hybrid DFT (HSE06) predicts that tetragonal Au2BeSiSe4 (space group I-42m) has a theoretical band-gap energy of 0.83 eV.
hybrid DFT (HSE06) predicts that tetragonal Mg2NF (space group I41/amd) (20 GPa) has a theoretical band-gap energy of 4.24 eV.
hybrid DFT (HSE06) gives hexagonal chromium diphosphide (space group P-6m2) (remark: doubtful) a theoretical band-gap energy of 0.56 eV.
hybrid DFT (HSE06) gives trigonal Au2AgLi3At6 (space group P31m) a theoretical band-gap energy of 1.29 eV.
revPBE0 predicts that CsRb2KH4 (space group Cmmm) has a theoretical band-gap energy of 4.48 eV.
BEEF-vdW gives Ag2ScAlO4 (space group P-3m1) (1 + 1 superlattice) a theoretical band-gap energy of 1.64 eV.
HSE06+D3(BJ) predicts that triclinic Ga3K3SeS2Te3 (space group P1) (remark: doubtful) has a theoretical band-gap energy of 0.71 eV.
HISS gives rhombohedral BiIn2AgI6 (space group R3) a theoretical band-gap energy of 2.31 eV.
hybrid DFT (HSE06) predicts that cubic Ga3HfCo4 (space group Im-3m) has a theoretical band-gap energy of 0.00 eV.
rVV10 gives laitakarite (Bi4Se3) (+1% biaxial strain parallel to (0001)) a theoretical band-gap energy of 0.00 eV.
DFT (r2SCAN) predicts that trigonal K2Rb3CsAs2 (space group P3m1) has a theoretical band-gap energy of 0.32 eV.
DFT (r2SCAN) predicts that tetragonal tungsten trisulphide (space group P4/nmm) has a theoretical band-gap energy of 0.00 eV.